Calculated properties

crystal & symmetry & theory & result \\
\hline
AgMgUS4 & Imma & r2SCAN & electron effective mass along the c axis 3.2 m0; electron effective mass along the a axis 4.1 m0; m_e*[010] 49 m0 \\
LaAgSn2Te4 & P2/m & r2SCAN+rVV10 & conduction-band effective mass normal to the (001) plane 0.17 m0; electron effective mass along the a axis 0.35 m0; m_e*[010] 0.38 m0 \\
K2MgFeCl6 & C2/m & r2SCAN+U & m_e*[010] 4.7 m0; conduction-band effective mass normal to the (001) plane 4.7 m0 \\
YPuO4 & P4/mmm & r2SCAN & m_e* (∥ ab) 1.6 m0; electron effective mass along the c axis 2.5 m0 \\
BaV2O2F8 & P-1 & r2SCAN+rVV10 & effective mass of electrons at an angle of 8° to the crystallographic b axis 8.9 m0; m_e* at 10° from the (100) plane normal 17 m0; effective electron mass at 26° to the c direction 41 m0 \\
LiZnPO4·H2O & Pca21 & r2SCAN & electron effective mass along the c axis 0.52 m0; m_e*[010] 0.53 m0; electron effective mass along the a axis 0.54 m0 \\
Cs5TaS4Br2 & Amm2 & r2SCAN+rVV10 & electron effective mass along the c axis 0.85 m0; m_e*[010] 2.4 m0; electron effective mass along the a axis 4.6 m0 \\
SrIrTeO6 & P-31c & r2SCAN & m_e* (∥ ab) 8.7 m0 \\
Ca2MnTiO6 & I4/m & r2SCAN+U & m_e* (∥ ab) 0.35 m0 \\
BaCuCmSe3 & Cmcm & r2SCAN+rVV10 & electron effective mass along the a axis 0.39 m0; m_e*[010] 0.81 m0; electron effective mass along the c axis 0.92 m0 \\
CH3Cl3Te & P21/c & r2SCAN+rVV10 & effective mass m_n* for electrons 9° away from the a axis 0.76 m0; m_e*[010] 1.4 m0; electron mass 9° off the ab-plane normal 3.3 m0 \\
Tl2Zn3RhF12 & C2/m & r2SCAN & electron mass 21° off the ab-plane normal 9.7 m0; m_e*[010] 18 m0; [10−1]-direction electron mass 47 m0 \\